Computed values

crystal & symmetry & system & method & remark & result & measured \\
\hline
MnS & Fm-3m & - & PBEsol & - & DOS within ~0.4 eV of E$_F$ 0.715 states/eV per atom; spin polarization near the Fermi level -26.10 %; maximum spin magnetic moment on a single atom 3.276 μ_B & MnS (α, Fm-3m): ordered moment = 5 μB (for Mn, low temperature, neutron diffraction) \\
tetragonal MgAl$_2$ intermetallic & I4$_1$/amd, #141 & indium-on-aluminum substitution (InAl), biaxial ε$_∥$ = +1.5% on (001), doping level 1/16 & WC & - & DOS within ~0.4 eV of E$_F$ 0.406 states/eV per atom & - \\
HfTa2C3 & P2/m & - & SCAN & - & DOS within ~0.4 eV of E$_F$ 0.269 states/eV per atom & - \\
orthorhombic C1 N1 Ti2 & Pmmn, #59 & neutral hydrogen in an interstitial position (H$_{\mathrm{i}}$), supercell size: 32 atoms & LDA & - & DOS within ~0.4 eV of E$_F$ 0.301 states/eV per atom & - \\
HfTiSi4 & Amm2 & Zr substituting for Hf, 1 in 9 & PBE & - & DOS within ~0.4 eV of E$_F$ 0.280 states/eV per atom & - \\
InAlAsSb & R3m & neutral Al vacancy, 28-atom cell & PBEsol & - & DOS within ~0.4 eV of E$_F$ 0.410 states/eV per atom & - \\
YRh2 & Fd-3m & neutral Y vacancy, 24-atom cell & PBE & - & DOS within ~0.4 eV of E$_F$ 0.771 states/eV per atom & - \\
PaO2 & Fm-3m & - & r2SCAN & - & DOS within ~0.4 eV of E$_F$ 0.904 states/eV per atom & - \\
rhombohedral As1 Ga2 Sb1 & R3m, #160 & neutral gallium monovacancy (VGa) (next to 4 As), supercell size: 32 atoms & PBE & - & DOS within ~0.4 eV of E$_F$ 0.242 states/eV per atom & - \\
tetragonal Ca$_4$InBi intermetallic & P4mm, #99 & scandium-on-calcium substitution (ScCa) (next to 1 Bi, 8 Ca and 4 In), 1-in-16 replacement & rSCAN & doubtful & DOS within ~0.4 eV of E$_F$ 0.714 states/eV per atom & - \\
hexagonal ScAuSi (scandium gold silicide) & P-62m, #189 & - & PBE & - & DOS within ~0.4 eV of E$_F$ 0.271 states/eV per atom & - \\
L12 Cu3Au & Pm-3m & neutral Au vacancy, 32-atom cell & rev-vdW-DF2 & - & DOS within ~0.4 eV of E$_F$ 0.294 states/eV per atom & - \\
monoclinic MgAg$_2$ intermetallic & C2/m, #12 & - & PBE & - & DOS within ~0.4 eV of E$_F$ 0.306 states/eV per atom & - \\
fcc copper & - & - & r2SCAN+rVV10 & doubtful & DOS within ~0.4 eV of E$_F$ 0.282 states/eV per atom & - \\
rhombohedral In2 P1 Sb1 & R3m, #160 & - & PBE+D3(BJ) & - & DOS within ~0.4 eV of E$_F$ 0.070 states/eV per atom & - \\
NbWSe4 & P-6m2 & neutral Se vacancy (next to 3 Nb), 24-atom cell & rVV10 & - & DOS within ~0.4 eV of E$_F$ 0.271 states/eV per atom & - \\
trigonal C1 Hf1 N2 Ti2 & P-3m1, #164 & tungsten-on-hafnium substitution (WHf), 1-in-4 replacement & PBEsol & - & DOS within ~0.4 eV of E$_F$ 0.323 states/eV per atom & - \\
In$_2$GaSe$_4$ (indium gallium selenide) & - & neutral indium monovacancy (VIn) (4-fold site) in a sheet, supercell size: 28 atoms & PW91 & doubtful & DOS within ~0.4 eV of E$_F$ 0.118 states/eV per atom & - \\
cubic elemental iron & Fm-3m, #225 & - & LDA & doubtful & DOS within ~0.4 eV of E$_F$ 1.631 states/eV per atom & - \\
WMoGe2Si2 & P4mm & V substituting for W, 1 in 4 & optB86b-vdW & - & DOS within ~0.4 eV of E$_F$ 0.232 states/eV per atom & - \\
TiMoS2Se2 & P3m1 & Sb substituting for Ti, 1 in 4 & rev-vdW-DF2 & - & DOS within ~0.4 eV of E$_F$ 0.314 states/eV per atom & - \\
Cu2TlTe2 & I4/mmm & - & rSCAN & - & DOS within ~0.4 eV of E$_F$ 0.337 states/eV per atom & - \\
tetragonal caesium superoxide & I4/mmm, #139 & neutral cesium monovacancy (VCs), 24-atom supercell at -2% (001) epitaxial strain & r2SCAN & - & DOS within ~0.4 eV of E$_F$ 1.567 states/eV per atom & - \\
orthorhombic TaTi$_3$Si$_4$ (tantalum titanium silicide) & Pmmm, #47 & magnesium-on-titanium substitution (MgTi) (site 1 of 3), 1-in-12 replacement & PBE & - & DOS within ~0.4 eV of E$_F$ 0.578 states/eV per atom & - \\
HfTaC2 & P4/mmm & neutral Hf-on-Ta antisite, 32-atom cell & rev-vdW-DF2 & - & DOS within ~0.4 eV of E$_F$ 0.222 states/eV per atom & - \\
monoclinic HfTi$_5$N$_6$ (hafnium titanium nitride) & C2/m, #12 & neutral hydrogen in an interstitial position (H$_{\mathrm{i}}$), supercell size: 24 atoms & vdW-DF-C09 & - & DOS within ~0.4 eV of E$_F$ 0.377 states/eV per atom & - \\
Hf2SSe2Te & P3m1 & - & PBE & doubtful & DOS within ~0.4 eV of E$_F$ 0.176 states/eV per atom & - \\
NbSn2 & Fddd & Sb substituting for Sn (site 2 of 2), 12.5% Sb & PBEsol & - & DOS within ~0.4 eV of E$_F$ 0.494 states/eV per atom & - \\
orthorhombic Zr$_2$CoNiIn intermetallic & Cmmm, #65 & - & WC & - & DOS within ~0.4 eV of E$_F$ 0.711 states/eV per atom & - \\
C16 Zr$_2$Ni & I4/mcm, #140 & tantalum-on-zirconium substitution (TaZr), 1-in-16 replacement & LDA & - & DOS within ~0.4 eV of E$_F$ 1.153 states/eV per atom & - \\
V5B2Si & I4/mcm & Cl substituting for B, 12.5% Cl & r2SCAN & - & DOS within ~0.4 eV of E$_F$ 0.382 states/eV per atom & - \\
monoclinic VMoCo$_4$ intermetallic & C2/m, #12 & - & WC & - & DOS within ~0.4 eV of E$_F$ 1.355 states/eV per atom; spin polarization near the Fermi level -31.86 %; maximum spin magnetic moment on a single atom 0.915 μ_B & - \\